Simulation summary

Formula & Case & Functional & Remark & Result \\
\hline
amorphous In-Zn mixed oxide with a molar In-to-Zn ratio of 1:2 & Zn atom (bonded to 4 O; 3.85 Å from the defect) at interstitial H (charge -1; as a hydroxyl; nearest metals In at 2.5 Å, In at 2.6 Å, In at 2.8 Å, In at 2.9 Å and In at 3.3 Å) & DFT-r2SCAN & not checked against measurements; a learned potential made the glass; metals trap two of the electrons, and in HSE06 such forms are almost never as stable as charge +1; includes a lasting rearrangement of the glass; without the cell's charged background, about 0.2 eV higher per unit of positive charge; with the core hole its sign may differ & initial-state Zn 1s core-level binding energy shift relative to the Zn average in the defect-free film -0.13 eV; Zn 1s BE shift (initial state only, same atom, defective minus pristine) -0.24 eV \\
the reaction Ni(iPr-amd)2* → Ni(CH3CH(CH2)NC(CH3)NCH(CH3)CH3)(iPr-amd)* + H* on Al/Ni-terminated NiAl(110) precovered with 21.9 Ni per nm² & 1.64 nm² cell, iPr-amd: N,N'-diisopropylacetamidinate & RPBE//rev-vdW-DF2 & the barrier may be far too high, as the path may not begin at the reactant's lowest pose; the surface itself rearranges; the program warned about an electronic state; the clean surface was searched harder than the layer; it binds differently on the clean surface & TS energy shift, covered minus clean surface, gas-referenced -1.92 eV \\
Cl on O's site in amorphous In-Ga-Zn oxide (In:Ga:Zn = 1:1:2) & at an O site originally bonded to In at 2.04 Å, Zn at 2.07 Å, Zn at 2.10 Å, In at 2.17 Å & HSE06 (relaxed in HSE06) & a learned potential made the glass; not checked against measurements; one site in one model; one of its charges may have a lower form; includes a lasting rearrangement of the glass & (+/-) charge transition level below the CBM -0.53 eV \\
elementary step MoO2Cl2* → MoOCl2* + O* on the Si-terminated (110) surface of Mo3Si at a preadsorbed Si coverage of 8.9 nm⁻² & surface cell area 1.35 nm² & harmonic transition-state theory on optB88-vdW//rev-vdW-DF2 & the same calculation in rev-vdW-DF2 missed its lab check on clean surfaces' barriers; an adsorbed state may be short-lived; may be too fast, as any rise to the separated fragments isn't counted & lg(k_fwd/s⁻¹) at 200 °C 8.3; lg(k_fwd/s⁻¹) at 300 °C 9.1; lg(k_fwd/s⁻¹) at 400 °C 9.6 \\